Simulation summary

| crystal | symmetry | case | functional | remark | result |
|---|---|---|---|---|---|
| GeSc4Te7 | P-3m1 | - | LDA | - | directionally averaged hole effective mass (harmonic mean) 0.344 m0 |
| Ni2Co2SiGe3 | No. 6 | - | AM05 | doubtful: it includes the strain energy of another functional's geometry | formation enthalpy -0.4 eV per atom |
| tetragonal ZrOS | P4/nmm | - | PBEsol | - | directionally averaged hole effective mass (harmonic mean) 0.456 m0 |
| lead zirconate (PbZrO3) | No. 99 | cell parameters taken from PbTiO3 | LDA | - | directionally averaged hole effective mass (harmonic mean) 0.423 m0 |
| ZrSi5C6 | No. 157 | - | PBE | - | B0 197 GPa |
| Hf2ZrGeO8 | Amm2 | - | GW (G0W0 from PBEsol) | - | calculated bandgap 4.0 eV |
| Ga3Ti2Hf3 | No. 193 | - | r2SCAN | - | magnetic moment per atom 0.2 μB/atom |
| AuInO | No. 67 | - | SevenNet-l3i5 (machine-learned potential) | doubtful: it relaxed to a cell whose proportions differ from the given one's by over 8%; without LO-TO splitting | top zone-centre optical mode 528 1/cm |
| Bi2Li5Na | No. 156 | - | PBEsol | doubtful | conduction-band effective mass 0.30 m0 |
| ZnPdMn2 | No. 123 | +2.4% biaxial strain parallel to (001) | AM05 | not the ground state | density of states within about 0.2 eV of the Fermi energy 0.669 states/eV per atom; average vF 4.183 10⁵ m/s; spin polarisation in the vicinity of the Fermi level -42.69 %; highest spin magnetic moment among all atomic sites 3.629 μB |
| AlGa3B4N4P4 | P-6m2 | +3% biaxial strain in the (0001) plane | optB88-vdW | doubtful: the gap is so narrow that the bands may be inverted | conduction-band effective mass 0.12 m0 |
| Rh2P | Fm-3m | - | PBE | - | formation enthalpy -0.8 eV per atom |
| AlMg14Sb | No. 187 | - | BLYP | - | cell volume per atom 23 Å3/atom |
| InB2N3 | Cmc21 | +0.75% biaxial strain in the (100) plane | r2SCAN | - | cell volume per atom 8 Å3/atom |
| Sn2GeSi | Pmm2 | - | LDA | - | formation enthalpy 0.1 eV per atom |
| HfMoSeTe3 | P3m1 | on the lattice of TiMoSeTe3 | rev-vdW-DF2 | - | avg. NN distance rNN 2.725 angstrom; average of the 6 shortest interatomic distances from the Hf site 2.758 angstrom |
| ZnMg2O3 | No. 164 | -3.6% [0001] uniaxial strain | rigid-ion Morse (force field) | - | total energy per atom referenced to zero strain 10.32 meV/atom; longitudinal stress in uniaxial tension (+) or compression (−) -9.563 GPa |
| RuFe4B2Si | I4/mcm | - | PBE | - | a-axis lattice constant 5.633 angstrom; length of lattice vector c 10.30 angstrom |
| NiIr2Fe | No. 123 | - | PBE | not the ground state; doubtful | spin polarisation in the vicinity of the Fermi level 17.28 % |
| MoW | No. 25 | -1.2% [010] uniaxial strain | PBEsol | - | cell volume per atom 15 Å3/atom |
| Ca3SeTe2 | P-6m2 | - | PBE | - | B0 39 GPa |
| Sc2InAlN4 | Pmmm | - | PBE | - | a-axis lattice constant 3.129 angstrom; lattice parameter b 4.511 angstrom; length of lattice vector c 6.335 angstrom; theoretical density 5.342 g cm⁻³; avg. NN distance rNN 2.171 angstrom; shortest N–X distance (X in the first shell) 2.095 angstrom |
| Fe2CoPdNi4 | Pmmm | -2.25% uniaxial strain along [010], other dimensions held | PET-OMat-S (machine-learned potential) | - | total energy per atom referenced to zero strain 4.463 meV/atom; longitudinal stress in uniaxial tension (+) or compression (−) -5.174 GPa |
| Fe7Ni | P-6m2 | -3% uniaxial strain along [0001], other dimensions held | PET-OMat-S (machine-learned potential) | - | total energy per atom referenced to zero strain 12.17 meV/atom; longitudinal stress in uniaxial tension (+) or compression (−) -13.48 GPa |